{"formula": "CaRuZn(011) surface", "sg": "Imma", "case": "terminated by half a layer of Zn, with Ca beneath", "xc": "r²SCAN", "work function [eV]": 2.7}
{"formula": "VZn3(100) surface", "sg": "P4/mmm", "case": "VZn-terminated, with 2 Zn beneath", "xc": "r²SCAN", "work function [eV]": 4.1}
{"formula": "HfCuSi2", "sg": "P4/nmm", "case": "(100) surface, ending in HfCuSi2 over HfCuSi2", "xc": "r²SCAN", "work function [eV]": 4.5}
{"formula": "calcium tetraboride(001) surface", "sg": "P4/mbm", "case": "terminated by 2 Ca, with B beneath", "xc": "r²SCAN", "work function [eV]": 2.4}
{"formula": "AsS4Sc6(130) surface", "sg": "Cmcm", "case": "terminated by half a layer of ScAs, with Sc beneath", "xc": "r²SCAN", "work function [eV]": 3.0}
{"formula": "SrPdGe2Si", "sg": "I4mm", "case": "(001) surface, ending in Pd over 2 Ge", "xc": "r²SCAN", "work function [eV]": 4.5}
{"formula": "FeHfSi2(010) surface", "sg": "Immm", "case": "terminated by HfSi3 (out of HfSi4), with Si beneath", "xc": "r²SCAN", "work function [eV]": 4.5}
{"formula": "Al3Ca2Pd(10-10) surface", "sg": "P63/mmc", "case": "Ca2Al-terminated, with 2 Al beneath", "xc": "r²SCAN", "work function [eV]": 3.0}
{"formula": "AgIr4Sc5(100) surface", "sg": "P4/mmm", "case": "terminated by 5 Sc, with Ir4Ag beneath", "xc": "r²SCAN", "work function [eV]": 3.6}
{"formula": "ThPtIn", "sg": "P-62m", "case": "(11-21) surface, ending in 2 Pt over 2 Th", "xc": "r²SCAN", "work function [eV]": 3.4}
{"formula": "Ba2Cu3O6Tm(102) surface", "sg": "P4/mmm", "case": "terminated by half a layer of Tm, with O beneath", "xc": "r²SCAN", "work function [eV]": 3.7}
{"formula": "Ag3Al2Ba(100) surface", "sg": "Cmcm", "case": "AgAl-terminated, with AgAl beneath", "xc": "r²SCAN", "work function [eV]": 4.5}